* VPb2 in P6222: LDA (remark: not the ground state) calculated electronic band gap 0.00 eV
* HNiOCl in Cm, spins up-up-down: HSE06 calculated electronic band gap 4.61 eV
* antiperovskite Li3SeH, +1% biaxial strain parallel to (111): r2SCAN calculated electronic band gap 4.29 eV
* C6HF2N3O6 in C2, at a pressure of 1.5 GPa: GW (G0W0 from r²SCAN) calculated electronic band gap 5.56 eV
* Mg-Ta-Au compound MgTaAu6 in P4/mmm, +2.4% biaxial strain in (100), no Poisson relaxation: r2SCAN calculated electronic band gap 0.00 eV
* ordered Hg0.5Cd0.5S0.5Te0.5 in R3m: N12-SX calculated electronic band gap 0.00 eV
* tungsten titanium molybdenum sulfide W2TiMoS8 in P3m1, -1.6% biaxial strain parallel to (0001): r²SCAN+rVV10 calculated electronic band gap 0.00 eV
* Ti4C3O in R-3m: PBEsol calculated electronic band gap 0.00 eV